Simulation summary

| formula | case | functional | remark | change in adsorption energy from the clean surface (positive if weaker) [eV] |
|---|---|---|---|---|
| CO2 on O/Ir(211) at an O precoverage of 5.5 atoms/nm² | 1.09 nm² cell | r²SCAN+rVV10//rev-vdW-DF2 | the same calculation in rev-vdW-DF2 missed its lab check on clean surfaces; it binds differently on the clean surface | 0.43 |
| SiH2I2 adsorbed on Si-terminated tetragonal MoSi2(112) precovered with 3.6 (Cp) per nm² | 1.65 nm² cell | r²SCAN+rVV10//rev-vdW-DF2 | the same calculation in rev-vdW-DF2 missed its lab check on clean surfaces; the search may have missed a lower arrangement of the layer; the clean surface's cell may differ in width | 0.22 |
| Ni(iPr-amd)2 adsorbed on Al/Ni-terminated NiAl(110) precovered with 21.9 Ni per nm² | 1.64 nm² cell, iPr-amd: N,N'-diisopropylacetamidinate | RPBE//rev-vdW-DF2 | the same calculation in rev-vdW-DF2 missed its lab check on clean surfaces; may include the slab's own magnetism; it binds differently on the clean surface | -2.13 |
| CH2OH on Ru(10-15) in the presence of preadsorbed EtCp (1.8 ligands/nm²) | 1.69 nm² cell | rev-vdW-DF2 | this method missed its lab check on clean surfaces; the clean surface's cell may differ in width | 0.30 |